Computed values

At the DFT (PBE) level, a sheet of WTe2 (+3% uniaxial strain along a shortest lattice vector, other dimensions held) shows a CBM depth below vacuum of 3.83 eV.
According to PBE0@PBE, Be3ZnO4 (Amm2) has a calculated minimum direct band gap of 6.257 eV.
At the PET-MAD-S 1.6 (machine-learned potential) level, SnSi5C3Ge3 (P3m1, trigonal) shows an arithmetic mean of the Voigt and Reuss shear moduli of 61.39 GPa, a Hill-averaged Young's modulus of 155.4 GPa, a C11 of 187.8 GPa, a C12 of 59.74 GPa, a C13 of 60.50 GPa and a C33 of 269.0 GPa.
According to DFT (PBEsol), Pb3S2Se (Immm, orthorhombic) (-1.5% [100] uniaxial strain) has a frequency of the lowest Γ-point optical mode (negative values denote imaginary frequencies) of 29.86 cm^-1.
According to DFT (PBEsol), Y2Sc2InN5 (yttrium scandium indium nitride) (I4/mmm, tetragonal) (-2.4% (001) biaxial strain) has an ε_⊥ (normal to the (001) plane) of 1.554 %.
According to MACE-MPA-0 (machine-learned potential), PbSiGe2 (P-4m2, tetragonal) (at the lattice parameters of SnSiGe2) has a C44 of 24.37 GPa, a ν_VRH of 0.372, a longitudinal sound velocity v_l (polycrystalline) of 3.738 km/s, a transverse sound velocity v_t of the polycrystalline aggregate of 1.690 km/s and a Debye temperature from elastic constants of 194.0 K.
According to DFT (PBEsol), Hf2Co12P7 (P-6) (spins alternating (0001) planes) has a net magnetization of 0.19 μ_B/atom.
According to GFN1-xTB (tight binding), W4Se7Te (P3m1) (-1% biaxial strain in the (0001) plane) has a volume per atom of 18.5 Å³ per atom.